Computed values

When tetragonal Hf1 Pd6 Y1 (space group P4/mmm) is calculated with DFT (r2SCAN), the shear modulus of elasticity is 76.0 GPa, the modulus of elasticity in tension is 197 GPa, the Poisson's ratio ν is 0.30, the volumetric mass density is 11.4 g cm⁻³, the bulk modulus under hydrostatic loading is 162 GPa and the Ranganathan–Ostoja-Starzewski anisotropy index is 0.22.

We ran DFT (r2SCAN) on tetragonal Co2 Mg1 Zr1 (space group P4/mmm) and found that its Zr 4d PDOS per atom integrated over occupied states is 3.4, its centre of gravity of the occupied Zr 4d states with respect to the Fermi energy is -2.33 eV, its Co 3d PDOS per atom integrated over occupied states is 7.9 and its centre of gravity of the occupied Co 3d states with respect to the Fermi energy is -1.98 eV.

We ran r2SCAN+rVV10 on rhombohedral Fr4 Hg1 Sb2 (space group R-3m) and found that its hull distance is 0.0 meV/atom, its volumetric mass density is 5.72 g cm⁻³ and its E<sub>form</sub> (SOC) is -0.555 eV atom⁻¹.

When orthorhombic Ba1 Ni1 O5 Y2 (space group Immm) is calculated with r2SCAN+U shifted to the HSE06 gap, the long-wavelength index of refraction is 2.02, the ε<sub>∞</sub> is 4.06, the RI at 589 nm is 2.06, the double refraction at long wavelengths is 0.034, the birefringence (λ = 589 nm) is 0.038 and the Abbe no. is 36.

When trigonal Ba3 Mo1 O9 Y2 (space group P-3m1) is calculated with DFT (r2SCAN), the m* of holes parallel to the (001) plane is 1.6 m_e and the m<sub>h</sub>* (∥ c) is 7.4 m_e.

We ran DFT (r2SCAN) on orthorhombic Mg2 N3 V1 (space group Cmc2<sub>1</sub>) and found that its avg. Bader charge (Mg) is 1.71 e, its avg. Bader charge (V) is 1.99 e and its avg. Bader charge (N) is -1.80 e.

We ran DFT (r2SCAN) on tetragonal In4 Ir1 Zn1 (space group I4/mcm) and found that its avg. Bader charge (Ir) is -1.34 e, its avg. Bader charge (Zn) is 0.21 e and its avg. Bader charge (In) is 0.28 e.

When orthorhombic In5 Li1 Y6 (space group Cmmm) is calculated with DFT (r2SCAN), the electric field gradient V<sub>zz</sub> at Li is 0.02 ×10²¹ V/m².